According to PBEsol on r²SCAN geometries, vacancy-mediated Sb diffusion in TaN [P-6m2, No. 187] (on the Ta sublattice, in a pair with one Ta vacancy) (remark: the same calculation in r2SCAN missed its lab check) has an activation energy of diffusion at a fixed vacancy concentration of 3.32 eV.